## amorphous InGaZnO4 (cooled at 270 K/ps), O atom (of a hydroxyl; neighbours Ga at 1.87 Å (which has 4 O), In at 2.14 Å (6 O); H at 1.022 Å; 1.02 Å from the defect) at interstitial H (charge +1; as a hydroxyl; nearest metals Ga at 2.3 Å, Zn at 2.5 Å, Zn at 2.7 Å, In at 2.8 Å and In at 3.5 Å), 1 eV broadening, energy scale calibrated to ZnO's measured peak
r2SCAN with a full core hole results
remark: such values missed their lab check; a learned potential made the glass; includes a lasting rearrangement of the glass
rising-edge energy at 0.25 Mb in the O K-edge absorption spectrum: 533.26 eV
O K-edge XAS centroid (528–548 eV): 539.71 eV
photon energy of the 1st of 4 absorption maxima at the oxygen K edge: 534.6 eV
position of the 2nd of 4 oxygen K-edge absorption peaks: 540.4 eV
hν at O K-edge XAS peak 3 of 4: 544.1 eV
position of the 4th of 4 absorption peaks at the O K edge: 546.7 eV